First-principles data

Within MACE-MPA-0 (machine-learned potential), a Sb-on-S substitution (Sb_{S}) in Ba2SH2 (P-3m1) (1 in 6) is found to have an energy of substitution of 2.96 eV.
An As-on-Si substitution (As_{Si}) (next to 5 Hf, 3 Pd and 1 Si) in Hf2PdSi2 (C2/m) (1 in 12) was studied in PBEsol, where its energy of substitution equals 0.60 eV.
A Cr-on-Nb substitution (Cr_{Nb}) in Nb2In (I4/mmm) (1 in 18) was studied in r2SCAN, where its energy of substitution equals 0.94 eV.
A Ca-on-Y substitution (Ca_{Y}) (5-fold site) in Y5Co2Si (Fmmm) (1 in 20) was studied in PBEsol, where its energy of substitution equals 0.56 eV.
Within rev-vdW-DF2, a Mn-on-Cu substitution (Mn_{Cu}) in Ru3CuAl6 (C2) (1 in 4) (remark: doubtful: it includes the strain energy of another functional's geometry) is found to have an energy of substitution of -0.39 eV.
Within PBEsol, Ti substituting for Ga (site 1 of 2) in hexagonal Ga2S3 (P61) (1 in 12) is found to have an energy of substitution of -0.79 eV.
A Cu-on-Ta substitution (Cu_{Ta}) in TaSi2 (P3212) (1 in 9) was studied in r2SCAN+rVV10, where its energy of substitution equals 3.44 eV.
A Cl-on-S substitution (Cl_{S}) in K2Cd2STe2 (C2/m) (1 in 4) was studied in PET-MAD-S 1.6 (machine-learned potential), where its energy of substitution equals -0.76 eV.
S substituting for As (site 1 of 3) in In3Ga2AlAs6 (P1) (1 in 18) was studied in LDA (remark: doubtful: it includes the strain energy of another functional's geometry), where its energy of substitution equals -0.22 eV.
Within rVV10, Se substituting for S (next to 3 Mo) in WMo3S4Te4 (P-6m2) (1 in 16) is found to have an energy of substitution of 0.41 eV.
A Sr-on-Hf substitution (Sr_{Hf}) (15-fold site) in Hf5Si3 (P-31m) (1 in 30) was studied in r2SCAN+SOC (remark: doubtful: it includes the strain energy of another functional's geometry), where its energy of substitution equals 2.58 eV.
A Bi-on-Nb substitution (Bi_{Nb}) in a sheet of NbS2 (1 in 12) was studied in MACE-MPA-0 (machine-learned potential) (remark: doubtful), where its energy of substitution equals 3.36 eV.
Within rev-vdW-DF2, a Ga-on-Si substitution (Ga_{Si}) (site 5 of 6) in Ti3VSi8 (C2) (1 in 24) (remark: doubtful: it includes the strain energy of another functional's geometry) is found to have an energy of substitution of -0.10 eV.
Within PBEsol, a Ta-on-Nb substitution (Ta_{Nb}) in A15 Nb3Ir (1 in 24) is found to have an energy of substitution of -0.08 eV.
Within vdW-DF2, a Zr-on-Y substitution (Zr_{Y}) in YCu3Al2 (Cmcm) (1 in 4) (remark: doubtful: it includes the strain energy of another functional's geometry) is found to have an energy of substitution of 0.94 eV.
Within PBEsol, a Ga-on-Mn substitution (Ga_{Mn}) in L21 MnCo2Ge (1 in 8) is found to have an energy of substitution of 0.12 eV.
A C-on-Ge substitution (C_{Ge}) (site 1 of 5) in Ge5Si7 (Pm) (1 in 10) was studied in LDA, where its energy of substitution equals 1.41 eV.
Within optB86b-vdW, Ni substituting for Zn in Zn2AlTe4 (P-42m) (1 in 8) (remark: doubtful: it includes the strain energy of another functional's geometry) is found to have an energy of substitution of 0.81 eV.
An As-on-S substitution (As_{S}) (site 3 of 7) in TaMo3S7Se (P3m1) (1 in 28) was studied in HSE06+D3(BJ), where its energy of substitution equals 2.56 eV.
Within r2SCAN, a La-on-Ba substitution (La_{Ba}) in Ba2Ti5O9 (P4/mmm) (1 in 4) is found to have an energy of substitution of -0.95 eV.
Within HSE06, a Cu-on-Ag substitution (Cu_{Ag}) in YAgS2 (P2/m) (1 in 8) (remark: doubtful: it includes the strain energy of another functional's geometry) is found to have an energy of substitution of -0.04 eV.
An Ag-on-Pd substitution (Ag_{Pd}) in Ca2PtPd (P4/mmm) (1 in 8) was studied in OFR2 (remark: doubtful: it includes the strain energy of another functional's geometry), where its energy of substitution equals 0.50 eV.
Within r2SCAN, Au substituting for Si in Ba3SiO5 (I4/mcm) (1 in 4) is found to have an energy of substitution of 11.60 eV.
Within r2SCAN+D3(BJ), Rh substituting for Cu in Cu3N (Pm-3m) (1 in 24) is found to have an energy of substitution of 1.16 eV.
Within MACE-MPA-0 (machine-learned potential), a Ba-on-K substitution (Ba_{K}) in KNaCd2Sb2 (P-3m1) (1 in 4) is found to have an energy of substitution of -1.12 eV.
Pd substituting for Pt in PtIn6 (P4/mmm) (1 in 4) was studied in HSE06, where its energy of substitution equals 0.12 eV.
Se substituting for Cl in LiAgCl2 (I-42d) (1 in 16) was studied in PET-OMat-S (machine-learned potential), where its energy of substitution equals 2.37 eV.
Within MACE-MPA-0 (machine-learned potential), an O-on-N substitution (O_{N}) in Nb5C4N (R-3m) (1 in 4) is found to have an energy of substitution of -1.13 eV.
Within PBEsol, a N-on-P substitution (N_{P}) (site 4 of 8) in Ga5Al3P8 (Cm) (1 in 16) is found to have an energy of substitution of 0.66 eV.
Within PET-OMAD-S (machine-learned potential), a Ti-on-Si substitution (Ti_{Si}) in 1T-SiTe2 (P-3m1) (1 in 9) (remark: doubtful: it includes the strain energy of another functional's geometry) is found to have an energy of substitution of -1.58 eV.
A Zn-on-Fe substitution (Zn_{Fe}) (site 3 of 3) in Ba3TiFe2O9 (P-3m1) (1 in 4) was studied in PBEsol, where its energy of substitution equals 0.47 eV.
A Cl-on-P substitution (Cl_{P}) (6-fold site) in LaCo5P3 (Cmcm) (1 in 12) was studied in PET-OMAD-S (machine-learned potential), where its energy of substitution equals 2.60 eV.